formula & symmetry & case & method & remark & result \\
\hline
gas-phase dissociative electron attachment e⁻ + AsMe2(OtBu) → AsMe2 + OtBu⁻ & - & - & PBE0-D3(BJ)//ωB97X-D3(BJ) & not checked against measurements & thermochemical threshold energy at 0 K 1.31 eV \\
CF2 adsorbed on α-quartz SiO2(10-10) with 7.6 vicinal silanols per nm² & - & coverage 0.76 per nm², reacted: CHOF2 (with OH from the surface, on Si) & rev-vdW-DF2//r2SCAN+rVV10 & the same calculation in r2SCAN+rVV10 missed its lab check; other products may be lower & reactive adsorption energy from the gas (negative if exothermic) -1.10 eV \\
TiB$_2$ & P6/mmm & vacancy-mediated Mn diffusion, Ti-site substitutional–vacancy pair, vacancy also on the Ti site & optB86b-vdW on r2SCAN geometries & the same calculation in r2SCAN missed its lab check; may not be converged with the cell's size & activation energy of diffusion at a fixed vacancy concentration 5.17 eV \\
freestanding MgO thin film with (100) surfaces and 7 cation layers derived from the Fm-3m rocksalt structure & - & 3×3 cell, bare, 1 Sr_Mg per 79 Å² cell, dopants in the second cation layer & r2SCAN+rVV10 & not checked against measurements & mean effective coordination number of Sr 5.9; mean bond length of Sr 2.299 Å; mean Bader charge of Sr 1.44 e; mean change in the bond vectors far from the dopants 0.00 Å \\
4H-SiC(0001), with one H on each top Si atom, after replacing 6.1 H per nm² by Br & - & 0.98 nm² cell & r2SCAN+rVV10 & on the hexagonally stacked one of this polytype's two terraces & number of broken back bonds in the cell 0 \\
reaction [Mn(H$_2$O)$_6$]³⁺ + NO$_3$⁻ ⇌ [Mn(HNO$_3$)(OH)(H$_2$O)$_4$]²⁺ + H$_2$O in aqueous solution & - & ligand, in any protonation state: nitrate & LC-ωPBE-D3(BJ)/SMD//B3LYP-D4 with no outer waters & the same calculation in ωB97M-V/SMD missed its lab check; the method's mean absolute error on like measurements is 10.4 log units & log10 of the binding constant at 25 °C 4.4 \\
InGaZnO$_4$ & P2/m & F at an interstitial site complexed with F at an interstitial site, no cation disorder, net spin moment 0 μB in charge state 0 and 1 μB in charge state -1, charge state 0 being a metastable configuration & DD-r2SCAN & it has rearranged away from the named sites; one charge is never the lowest (negative U) & transition level above valence band (0/-1) 1.85 eV; transition level below conduction band (0/-1) 2.23 eV \\
amorphous gallium zinc oxide with an atomic Ga:Zn ratio of 1:5 & - & Ga atom (bonded to 4 O; 3.87 Å from the defect) at interstitial H (charge -1; as H on metal; nearest metals Zn at 1.5 Å, Zn at 2.0 Å, Zn at 2.7 Å, Zn at 2.8 Å and Zn at 3.0 Å) & r2SCAN & not checked against measurements; a learned potential made the glass; usually not the lowest form at this charge; without the cell's charged background, about 0.2 eV higher per unit of positive charge; with the core hole its sign may differ & initial-state Ga 1s binding-energy shift (relative to its element's mean in the defect-free film) -0.23 eV; initial-state Ga 1s binding-energy shift (relative to the same atom without the defect) -0.02 eV \\
Ti substituting for Ni at the (111) twin boundary in MnP-type NiSi & - & one solute atom per 1.14 nm² & r2SCAN & not checked against measurements; may depend strongly on the coverage; the cut leaves faces that lie above the crystal's plain ones & Rice-Wang change in the work of separation per solute atom (negative if embrittling) (solute at its most stable site on either fracture surface) -0.32 eV; change in the work of separation per area (solute at its most stable site on either fracture surface) -0.04 J/m²; free-surface segregation energy from a substitutional site in bulk NiSi (negative if bound) (solute at its most stable site on either fracture surface) -1.83 eV \\
SiHI$_2$ adsorbed on Si-terminated NbSi$_2$(10$\bar{1}$2) precovered with 9.1 Cl per nm² & - & slab area 1.53 × 10⁻¹⁴ cm² per cell & RPBE//rev-vdW-DF2 & the same calculation in rev-vdW-DF2 missed its lab check on clean surfaces; the surface itself rearranges; the layer rearranges into a higher form than its reference, and a lower one may exist; the layer has a lower arrangement that the search missed; the search may have missed a lower arrangement of the layer; may include a further rebuilding of the surface & formation energy (against HI(g), SiH4(g) and H2(g)) -0.06 eV \\
a-In–Ga–Zn–O with cation ratio In:Ga:Zn = 2:1:3 & - & O atom (bonded to 3 Zn; 3.31 Å from the defect) at an O vacancy with one H 3.6 Å away (charge -1; as H on metal; the missing O was bonded to 1 In, 2 Ga and 1 Zn; the metals nearest to the vacant site are Ga at 1.3 Å, In at 1.7 Å, Zn at 2.7 Å, Ga at 3.1 Å and Zn at 3.3 Å) & r2SCAN & not checked against measurements; a learned potential made the glass; metals trap two of the electrons, and in HSE06 such forms are almost never as stable as charge +1; without the cell's charged background, about 0.2 eV higher per unit of positive charge; with the core hole its sign may differ & initial-state O 1s binding-energy shift (relative to its element's mean in the defect-free film) -0.39 eV; initial-state O 1s binding-energy shift (relative to the same atom without the defect) -0.23 eV \\
reaction Al(CH3)3* → Al(CH3)2* + CH3* on Al-terminated RuAl(100) precovered with 1.9 dmbd per nm² & - & 1.61 nm² cell, dmbd: 2,3-dimethylbutadiene & r2SCAN+rVV10//rev-vdW-DF2 & the same calculation in rev-vdW-DF2 missed its lab check on clean surfaces' barriers; the clean surface's cell may differ in width & energy of the transition state less that on the clean surface, both relative to the gas 0.58 eV \\
amorphous indium gallium oxide with an atomic In:Ga ratio of 2:1 & - & H atom (neighbours In at 1.79 Å (which has 4 O), In at 2.27 Å (6 O); nearest O at 2.51 and 2.53 Å) at interstitial H (charge -1; as H on metal; nearest metals In at 1.8 Å, In at 2.3 Å, Ga at 2.5 Å, In at 3.2 Å and Ga at 3.5 Å) & r2SCAN & such values missed their lab check, which had only other elements; a learned potential made the glass; usually not the lowest form at this charge & quadrupole coupling C_Q of ²H 0.046 MHz; field-gradient asymmetry η 0.33 \\
splitting of chemisorbed HCl into chlorine and hydrogen adatoms on Ru(0001) pre-covered by chlorine at 6.9 atoms/nm² & - & slab area 1.02 × 10⁻¹⁴ cm² per cell & harmonic transition-state theory on rev-vdW-DF2 & this method missed its lab check on clean surfaces' barriers; any barrier to entering the layer is left out; the saddle is mainly another motion than the bond's breaking & log10 of the reaction probability per collision from the gas (300 °C, if the layer doesn't block it) -2.2 \\
orthorhombic antipolar polymorph of HfO$_2$ with Pbca symmetry & - & in-plane cell vectors of the polar phase's (101) plane scaled by +3% biaxial strain, own orientation of lowest energy & r2SCAN+rVV10 & not checked against measurements & energy relative to the polar Pca21 film -9.2 meV per formula unit \\
reaction Sc(N(CH3)2)3* → Sc(CH3NCH2)(N(CH3)2)2* + H* on Sc/Si-terminated ScSi(010) (axes c < a < b) & - & - & r2SCAN+rVV10//rev-vdW-DF2 & this method puts whole depositions too far uphill & reaction energy (each species adsorbed separately) -0.61 eV \\
(EtCp)2Ru/Mo(110), bare surface & - & molecular adsorption, coverage 0.89 nm⁻² & r2SCAN+rVV10 & partly dissociated, with a bond stretched by over 18% & largest change in Ru-C bond length on adsorption 2.415 Å; largest change in C-C bond length on adsorption 0.122 Å; largest change in C-H bond length on adsorption 0.033 Å \\
MgZn3Se4 & P-43m & P on Mg's site, an ordered alloy & r2SCAN with HSE06 band edges & the host's gap may be too narrow & transition level above valence band (+1/0) 1.74 eV; transition level below conduction band (+1/0) 0.90 eV; transition level above valence band (0/-1) 2.13 eV; transition level below conduction band (0/-1) 0.50 eV \\
cluster of 3 Mg atoms on the bare TiC(100) surface & - & lowest-energy structure lying parallel to the surface & r2SCAN+rVV10 & - & shortest Mg-Mg distance within the cluster 2.87 Å; shortest distance to a surface C atom 2.16 Å; net Bader charge on the cluster 1.93 e; net Hirshfeld spin moment on the cluster 0.0 μB; adhesion energy against the free cluster frozen in this shape (positive if bound) 4.66 eV \\
bare Ta(110) & - & reaction OMe* + H* → MeOH (ligand's removal by adsorbed hydrogen; following MeOH → OMe* + H*), 1.23 nm² cell & RPBE//r2SCAN+rVV10 & not checked against measurements & reaction energy (to the separated products) 2.46 eV; reaction energy (to the adsorbed products, before desorption) 2.21 eV; desorption energy of the gaseous product 0.25 eV \\
GaN & - & Li replacing Ga complexed with In replacing Ga, charge -2, atom: In with 4 N at 2.06 to 2.14 Å, part of the defect & r2SCAN & - & Bader charge of In (ground state) 1.53 e \\
MoN & Pnma & diffusion of interstitial O, resting state: O_N + kicked-out N & RPBE on rescaled r2SCAN geometries & not checked against measurements; the lowest interstitial has a host atom off its site, which may take a high barrier to reach; in the undisturbed crystal it would dissolve less, bind to vacancies much more strongly and perhaps move faster; the small cell strains the saddle, raising its energy; one hop wasn't confirmed by a DFT saddle, so a barrier may be higher; a lower path may have been missed; reaching this path from the most stable site may cost more & migration barrier for diffusion in three dimensions (without zero-point energy) 3.17 eV; migration barrier for diffusion in three dimensions (with zero-point energy from r2SCAN) 3.20 eV \\
Ta$_4$N$_3$ & I4/mmm & diffusion of interstitial Nb, vacancy-ordered B1 superstructure & optB86b-vdW on r2SCAN geometries & not checked against measurements & migration barrier (within the (001) plane) 2.13 eV; migration barrier (in all three dimensions) 2.85 eV; solution energy at the highest saddle (against bulk Nb) 10.70 eV \\
ordered Mg$_{0.5}$Zn$_{0.5}$Se & P$\bar{4}$m2 & Y replacing Mg, chemically ordered alloy, growth conditions giving the lowest formation energy, Δμ(Y) = -3 eV, Δμ(Mg) = -1.29 eV with respect to elemental Y and Mg & r2SCAN+rVV10 with HSE06 band edges + a hydrogenic model with r2SCAN's band mass & not checked against measurements & formation energy with Fermi level at valence band top (charge 0) 2.23 eV \\